Calculations on SnSi2O6 in C2 with SevenNet-0 (machine-learned potential) yield an energy of formation of -2.34 eV per atom. With DFT (r2SCAN), we obtain for ordered KO3Br0.5Cl0.5 in #160 an energy of formation of -0.74 eV per atom. With PET-MAD-S 1.6 (machine-learned potential), we obtain for a sheet of Sn2Ge2Te3Se an energy of formation of -0.10 eV per atom. With DFT (PBEsol), we obtain for Y2Sc6AlInN10 in Pm an energy of formation of -1.68 eV per atom. Calculations on ordered Hf0.5Zr0.5Si0.5Ge0.5O4 in #119 with DFT (PBE) yield an energy of formation of -2.85 eV per atom. Calculations on TaNbW2S5O3 in #8 with DFT (PBE) yield an energy of formation of -1.17 eV per atom. With DFT (PBEsol), we obtain for TiSiO4 in #150 an energy of formation of -2.86 eV per atom. With DFT (r2SCAN), we obtain for Al2Pd3 in #139 (remark: doubtful: it includes the strain energy of another functional's geometry) an energy of formation of -0.85 eV per atom. Calculations on ordered SrHf0.5Zr0.5O3 in #12 with MACE-MPA-0 (machine-learned potential) yield an energy of formation of -3.48 eV per atom. Calculations on ordered In0.25Ga0.5Sc0.25N in #156 with r2SCAN+SOC (remark: doubtful: it includes the strain energy of another functional's geometry) yield an energy of formation of -0.74 eV per atom. With DFT (r2SCAN), we obtain for NaAu3 in #225 an energy of formation of -0.17 eV per atom. With DFT (PBE), we obtain for In6N5P in P3m1 an energy of formation of 0.10 eV per atom. With DFT (PBEsol), we obtain for Ta3Nb2CrN6 in P3 an energy of formation of -1.15 eV per atom. Calculations on La2Sn in #194 with PET-MAD-S 1.6 (machine-learned potential) yield an energy of formation of -0.73 eV per atom. With DFT (PBEsol), we obtain for ordered Hf0.5Ti0.5CoSb in #160 an energy of formation of -0.73 eV per atom. With optB86b-vdW, we obtain for NiCu in #187 (remark: doubtful: it includes the strain energy of another functional's geometry) an energy of formation of 0.03 eV per atom. Calculations on ordered MgSn0.5Si0.5O3 in #146 with DFT (PBEsol) (remark: doubtful: it includes the strain energy of another functional's geometry) yield an energy of formation of -2.45 eV per atom. With DFT (PBE), we obtain for Mg9ZnCd2O12 in #12 an energy of formation of -2.29 eV per atom. Calculations on La2OS2 in P21/c with PBE+D3(BJ) (remark: doubtful: it includes the strain energy of another functional's geometry) yield an energy of formation of -2.88 eV per atom. With AM05, we obtain for HgTiN2 in P3m1 an energy of formation of -0.52 eV per atom. Calculations on ordered Sn0.5Ge0.5Bi2Te4 in #8 with rSCAN (remark: doubtful: it includes the strain energy of another functional's geometry) yield an energy of formation of -0.20 eV per atom. With DFT (PBE), we obtain for TiFeO3 in #155 an energy of formation of -2.19 eV per atom. In the lab, TiFeO3 (ilmenite, R-3) shows a formation enthalpy of -288.5 kcal/mol, or -2.502 eV/atom. Calculations on C11b Hf2Cu with DFT (r2SCAN) (remark: doubtful: it includes the strain energy of another functional's geometry) yield an energy of formation of -0.15 eV per atom. Calculations on GeGaSbTe4 in #160 with DFT (LDA) (remark: doubtful: it includes the strain energy of another functional's geometry) yield an energy of formation of -0.12 eV per atom. Calculations on Cu4SnN4 in #215 with DFT (PBE) yield an energy of formation of 0.76 eV per atom. Calculations on a sheet of ZrSnS2Se2 in Pm (1 layer) with DFT (r2SCAN) (remark: doubtful: it includes the strain energy of another functional's geometry) yield an energy of formation of -1.01 eV per atom. Calculations on ordered K0.5Rb0.5SrCl3 in #65 with DFT (PBE) yield an energy of formation of -2.28 eV per atom. Calculations on ScAl2GaO6 in #146 with DFT (PBE) yield an energy of formation of -2.80 eV per atom. With SCAN, we obtain for NaLi3V4O12 in C2 (remark: doubtful: it includes the strain energy of another functional's geometry) an energy of formation of -2.59 eV per atom. With DFT (r2SCAN), we obtain for ordered Ge0.5Si0.5O2 in #113 (remark: doubtful: it includes the strain energy of another functional's geometry) an energy of formation of -2.36 eV per atom. Calculations on ordered Hf0.5Ti0.5TaSi4 in #8 with optB88-vdW (remark: doubtful: it includes the strain energy of another functional's geometry) yield an energy of formation of -0.31 eV per atom. With PET-OMat-S (machine-learned potential), we obtain for a 2D slab of InSbTeSe2 an energy of formation of -0.32 eV per atom.